formula  space group  theory  result
elpasolite CrF₆NaRb₂  -  r2SCAN+U  electron effective mass m_n* (density of states) 4.0 mₑ; effective DOS N_c (T = 300 K) 2e+20 cm⁻³; gap to the next-higher conduction band in the same spin channel 0.18 eV; exchange splitting between the conduction band minima of the two spin channels 0.93 eV; effective mass (holes) 22 mₑ; valence band DOS mass 26 mₑ
Ba2Bi2O7  Imma  DFT-r2SCAN  electron effective mass m_n* (density of states) 0.34 mₑ; effective DOS N_c (T = 300 K) 4.9e+18 cm⁻³; energy separation to the next conduction band 2.38 eV; effective mass (holes) 2.2 mₑ; valence band DOS mass 4.9 mₑ; effective density of states in the valence band at 300 K 2.7e+20 cm⁻³
LaS₆ScY₂  R3, rhombohedral  r2SCAN+rVV10  electron effective mass m_n* (density of states) 5.3 mₑ; effective DOS N_c (T = 300 K) 3e+20 cm⁻³; energy separation to the next conduction band 0.06 eV; effective mass (holes) 1.9 mₑ; valence band DOS mass 2.0 mₑ; effective density of states in the valence band at 300 K 6.9e+19 cm⁻³
Li3Y3SnS8  R-3m  DFT-r2SCAN  electron effective mass m_n* (density of states) 0.36 mₑ; effective DOS N_c (T = 300 K) 5.4e+18 cm⁻³; energy separation to the next conduction band 1.58 eV; effective mass (holes) 1.1 mₑ; valence band DOS mass 3.4 mₑ; effective density of states in the valence band at 300 K 1.6e+20 cm⁻³
CeMg₂N₄Ti  Pmn2₁, orthorhombic  DFT-r2SCAN  electron effective mass m_n* (density of states) 13 mₑ; effective DOS N_c (T = 300 K) 1.1e+21 cm⁻³; energy separation to the next conduction band 0.00 eV; effective mass (holes) 1.1 mₑ; valence band DOS mass 2.2 mₑ; effective density of states in the valence band at 300 K 7.9e+19 cm⁻³
Cd₂K₃O₆Pu  C2/m, monoclinic  DFT-r2SCAN  electron effective mass m_n* (density of states) 24 mₑ; effective DOS N_c (T = 300 K) 3e+21 cm⁻³; gap to the next-higher conduction band in the same spin channel 0.42 eV; effective mass (holes) 9.5 mₑ; valence band DOS mass 8.1 mₑ; effective density of states in the valence band at 300 K 5.8e+20 cm⁻³
SrCdCl4  I41/a  r2SCAN+rVV10  electron effective mass m_n* (density of states) 0.47 mₑ; effective DOS N_c (T = 300 K) 8e+18 cm⁻³; energy separation to the next conduction band 1.21 eV; effective mass (holes) 5.6 mₑ; valence band DOS mass 12 mₑ; effective density of states in the valence band at 300 K 1.1e+21 cm⁻³
CeNSbZn  P4/nmm, tetragonal  DFT-r2SCAN  electron effective mass m_n* (density of states) 16 mₑ; effective DOS N_c (T = 300 K) 1.5e+21 cm⁻³; energy separation to the next conduction band 0.00 eV; effective mass (holes) 0.54 mₑ; valence band DOS mass 1.4 mₑ; effective density of states in the valence band at 300 K 4e+19 cm⁻³
Ag₂LiPaS₄  P2/m, monoclinic  DFT-r2SCAN  electron effective mass m_n* (density of states) 6.1 mₑ; effective DOS N_c (T = 300 K) 3.8e+20 cm⁻³; energy separation to the next conduction band 0.00 eV; effective mass (holes) 0.58 mₑ; valence band DOS mass 0.72 mₑ; effective density of states in the valence band at 300 K 1.5e+19 cm⁻³
C16H16BrNO4  Cc  r2SCAN+rVV10  electron effective mass m_n* (density of states) 13 mₑ; effective DOS N_c (T = 300 K) 1.2e+21 cm⁻³; energy separation to the next conduction band 0.00 eV; effective mass (holes) 10 mₑ; valence band DOS mass 9.5 mₑ; effective density of states in the valence band at 300 K 7.4e+20 cm⁻³
AuCl₆CuRb  P1, triclinic  r2SCAN+rVV10  electron effective mass m_n* (density of states) 8.3 mₑ; effective DOS N_c (T = 300 K) 6e+20 cm⁻³; gap to the next-higher conduction band in the same spin channel 0.31 eV; exchange splitting between the conduction band minima of the two spin channels 0.33 eV; effective mass (holes) 16 mₑ; valence band DOS mass 9.9 mₑ
rubidium tellurate (Rb₂TeO₄)  C2/m, monoclinic  DFT-r2SCAN  electron effective mass m_n* (density of states) 0.60 mₑ; effective DOS N_c (T = 300 K) 1.2e+19 cm⁻³; energy separation to the next conduction band 1.05 eV; effective mass (holes) 9.0 mₑ; valence band DOS mass 6.6 mₑ; effective density of states in the valence band at 300 K 4.3e+20 cm⁻³